Simulation summary

GaAl4P3As2 (Imm2), (100) surface, 7.9 Å film by PBE0@PBE → valence band maximum below the vacuum level 6.31 eV
tetragonal AlScN$_2$ (P4/mmm), (1 1 0)-oriented surface, slab thickness = 4.3 Å by GGA-PBE → valence band maximum below the vacuum level 3.55 eV
monoclinic Mo$_2$WS$_4$Se$_2$ (Cm), two-dimensional crystal, 1L nanosheet by HSE06@PBE → valence band maximum below the vacuum level 5.75 eV
InBAs2 (P3m1), (11-20) surface, 7.5 Å film by GGA-PBEsol → valence band maximum below the vacuum level 4.71 eV